Zr4CN3 (Pmmm, orthorhombic), neutral C vacancy defect (Vac_C), 32 atoms per supercell / PBE / mean radial shift ⟨Δr⟩ of the defect's first neighbours (negative if inward) 0.094 Å / displacement d_max of the most displaced host atom 0.104 Å
L11 NiCu / PBEsol / lattice parameter a 2.470 Å / c 12.20 Å / calculated density 9.448 g/cm³ / mean nearest-neighbor separation 2.470 Å / smallest interatomic separation 2.470 Å
InGaMgO4 (R3m, rhombohedral), (11-20) surface, 8.4 Å thick film / PBE / electron affinity (EA) 4.00 eV
chalcopyrite ZnSiAs2 (I-42d, tetragonal), neutral As vacancy defect (Vac_As), 32 atoms per supercell / PBEsol / mean radial shift ⟨Δr⟩ of the defect's first neighbours (negative if inward) 0.019 Å / displacement d_max of the most displaced host atom 0.372 Å